How well do first-principles methods describe zinc-blende MgSe (F-43m)?

Band gap: calculated: GW (G₀W₀@PBE) 4.06 eV; HSE06 hybrid DFT 3.64 eV; GGA-PBE 2.54 eV; r2SCAN meta-GGA 3.34 eV; vdW-DF-C09 2.75 eV; DFT-LDA 2.53 eV; PBE+U 2.54 eV; mBJ 4.04 eV; PBE0 4.27 eV; GW (G₀W₀@PBEsol) 4.05 eV; rev-vdW-DF2 2.29 eV; GW (G₀W₀@r²SCAN) 4.49 eV; evGW0@r²SCAN 4.47 eV; an optimally tuned hybrid with spin-orbit coupling 4.62 eV | expt.: 4.05 eV (zinc blende, 300 K); 4.0 eV (zincblende)